Calculated properties

According to ωB97X-D3(BJ), gaseous LaH(iPr)2⁻ (doublet, rearranged, anion of: hydridodiisopropyllanthanum) has a minimum internuclear distance r_min(La–H) of 2.231 angstrom and a minimum internuclear distance r_min(La–C) of 2.507 angstrom.